DFT results

| Formula | Space group | Method | Result |
|---|---|---|---|
| IrSBr5 | P-1 | an optimally tuned hybrid with spin-orbit coupling | theoretical bandgap energy 2.65 eV |
| LaCuGa | Pnma | r²SCAN | shear modulus μ 30 GPa; elastic modulus 78 GPa |